Cu2SSe (space group P3m1) / LDA / mean atomic volume 17 A^3/atom